gaseous MoO2Cl2(OH2), name: aquadichlorodioxomolybdenum by B2GP-PLYP-D3(BJ)//ωB97X-D3(BJ) (remark: not checked against measurements; spin-contaminated) → vertical ionization energy 12.07 eV
gaseous GeH3(NiPr2), name: (diisopropylamino)germane by ωB97M-V//ωB97X-D3(BJ) (remark: not checked against measurements) → vertical ionization energy 7.77 eV, adiabatic ionization energy 7.34 eV
gaseous Ga(tBu)3, name: tris(tert-butyl)gallium by r2SCAN-D4//ωB97X-D3(BJ) (remark: this method's mean absolute error is over its lab check's limit) → vertical ionization energy 7.58 eV
gaseous TaF2, name: tantalum difluoride by CCSD(T)//ωB97X-D3(BJ) (remark: not checked against measurements; a ground state's spin is unsure) → vertical ionization energy 8.46 eV, adiabatic ionization energy 8.11 eV, vertical electron affinity 1.45 eV, adiabatic electron affinity 1.46 eV, anion vertical detachment energy 1.51 eV
gaseous LaCl2I, name: dichloroiodolanthanum by r2SCAN-D4//ωB97X-D3(BJ) → vertical ionization energy 9.46 eV
gaseous Zr(MeCp)Me(OMe), name: methoxo(methyl)(methylcyclopentadienyl)zirconium by r2SCAN-D4//ωB97X-D3(BJ) (remark: not checked against measurements) → vertical ionization energy 5.90 eV, adiabatic ionization energy 5.72 eV, vertical electron affinity 0.05 eV, adiabatic electron affinity 0.15 eV, anion vertical detachment energy 0.18 eV
gaseous Ag(CNMe), name: (methyl isocyanide)silver by ωB97M-V//ωB97X-D3(BJ) (remark: not checked against measurements) → vertical ionization energy 5.47 eV, adiabatic ionization energy 5.24 eV, vertical electron affinity 0.06 eV, adiabatic electron affinity (the anion is in loosely held pieces) 1.29 eV, anion vertical detachment energy (the anion is in loosely held pieces) 1.52 eV
gaseous RhMe3, name: trimethylrhodium by PBE0-D3(BJ)//ωB97X-D3(BJ) (remark: not checked against measurements) → vertical ionization energy 7.89 eV, adiabatic ionization energy 7.73 eV, adiabatic electron affinity 0.35 eV, anion vertical detachment energy 1.71 eV
gaseous NbCl4(NCO), name: tetrachloro(isocyanato)niobium by B2GP-PLYP-D3(BJ)//ωB97X-D3(BJ) (remark: not checked against measurements) → vertical ionization energy 11.07 eV, adiabatic ionization energy 10.03 eV, vertical electron affinity 2.67 eV, adiabatic electron affinity 3.04 eV, anion vertical detachment energy 3.28 eV
gaseous CH2I, name: iodomethyl radical by ωB97M-V//ωB97X-D3(BJ) (remark: not checked against measurements) → vertical ionization energy 8.40 eV, vertical electron affinity 0.49 eV, adiabatic electron affinity 1.12 eV, anion vertical detachment energy 1.98 eV
gaseous SiHF2, name: difluorosilyl radical by ωB97M-V//ωB97X-D3(BJ) (remark: not checked against measurements) → vertical ionization energy 9.51 eV, vertical electron affinity 1.15 eV, anion vertical detachment energy 2.32 eV
gaseous InClBr2, name: dibromochloroindium by ωB97M-V//ωB97X-D3(BJ) (remark: not checked against measurements) → vertical ionization energy 10.95 eV, adiabatic ionization energy 10.32 eV, vertical electron affinity 1.16 eV, adiabatic electron affinity 2.43 eV, anion vertical detachment energy 3.41 eV
gaseous Cu(acac)(PH3), name: (acetylacetonato)(phosphine)copper by r2SCAN-D4//ωB97X-D3(BJ) (remark: not checked against measurements; the double hybrid and the other functionals disagree) → vertical ionization energy 7.22 eV, adiabatic ionization energy 6.91 eV
gaseous Zn(OH)(dmap), name: (1-dimethylamino-2-propoxo)(hydroxo)zinc by r2SCAN-D4//ωB97X-D3(BJ) (remark: not checked against measurements) → vertical ionization energy 8.28 eV, adiabatic ionization energy (the cation is rearranged) 7.68 eV
gaseous SiMeI3, name: triiodo(methyl)silane by PBE0-D3(BJ)//ωB97X-D3(BJ) (remark: not checked against measurements) → vertical ionization energy 8.94 eV, adiabatic ionization energy (the cation is rearranged) 8.85 eV, vertical electron affinity 0.30 eV, adiabatic electron affinity 1.39 eV, anion vertical detachment energy 2.46 eV
gaseous GeCl2(CO), name: carbonyldichlorogermanium by CCSD(T)//ωB97X-D3(BJ) (remark: not checked against measurements) → vertical ionization energy 10.16 eV, adiabatic ionization energy 9.55 eV, vertical electron affinity 0.57 eV, adiabatic electron affinity 1.31 eV, anion vertical detachment energy 1.91 eV